Simulation summary

LaCuSb in P63/mmc by r²SCAN -> calculated band gap E_g 0.00 eV
Ni5Pt4 in C2/m by r²SCAN -> calculated band gap E_g 0.00 eV